Compound & System & Functional & Remark & Result \\
\hline
amorphous In-Ga-Zn oxide (In:Ga:Zn = 2:3:1) & O atom (neighbours Ga at 1.84 Å (which has 4 O), Ga at 1.86 Å (4 O), In at 2.14 Å (5 O); 2.4 Å from the defect) at interstitial H (charge -1; as H on metal; nearest metals Ga at 1.9 Å, In at 1.9 Å, Ga at 3.0 Å, Ga at 3.2 Å and Ga at 3.3 Å) & r2SCAN ΔSCF & not checked against measurements; a learned potential made the glass; usually not the lowest form at this charge; without the cell's charged background, about 0.2 eV higher per unit of positive charge & core-level O 1s binding-energy shift (relative to its element's mean in the defect-free film) -0.32 eV \\
In-Ga-O in the amorphous phase (In:Ga at. ratio 1:5) & O atom (neighbours Ga at 1.83 Å (which has 3 O), Ga at 1.90 Å (4 O), In at 2.15 Å (5 O); 3.0 Å from the defect) at an O vacancy holding one H (charge +1; as H on metal; the missing O was bonded to 3 Ga; nearest metals Ga at 1.9 Å, Ga at 2.2 Å, Ga at 2.5 Å, Ga at 3.4 Å and Ga at 3.4 Å) & r2SCAN ΔSCF & not checked against measurements; a learned potential made the glass; includes a lasting rearrangement of the glass; without the cell's charged background, about 0.2 eV higher per unit of positive charge & core-level O 1s binding-energy shift (relative to its element's mean in the defect-free film) -0.23 eV \\
all-amorphous ZrO$_2$-on-Al$_2$O$_3$ stack & O atom (bonded to 3 Al at 1.73 to 1.88 Å; 1.8 Å from the defect's centre; 4.8 Å into the amorphous Al2O3 from the interface) at an O vacancy (charge +2; 4.2 Å into the amorphous Al2O3 from the interface) in a stack & HSE06 ΔSCF & atoms' shifts narrowly missed their lab check; one small model of the interface; includes a wider rearrangement of the stack & core-level O 1s binding-energy shift (relative to the same atom without the defect) 0.40 eV \\
corundum (Al$_2$O$_3$) & complex formed by zinc on the aluminum site and gallium on the aluminum site, charge -1, atom: O with 2 Al at 1.80 to 1.88 Å, 1 Zn at 1.94 Å and 1 Ga at 2.00 Å, 1.9 Å from the defect & HSE06 ΔSCF on r2SCAN geometries & such values missed their lab check & core-level O 1s binding-energy shift (relative to the perfect crystal) -0.86 eV \\